Calculated properties

r²SCAN+U run on monoclinic Zn₃Fe₈GaO₁₆ (Pm, no. 6) (remark: may be too low, without LO-TO splitting) finished: highest phonon frequency = 681 cm-1
r²SCAN+U run on MgZnNiF6 (P-31c), at 600 K finished: cubic forces at classical thermal displacements percent of harmonic = 29, four phonon percent of heat carrying phonons scattering = 10, tunnelling percent of conductivity = 22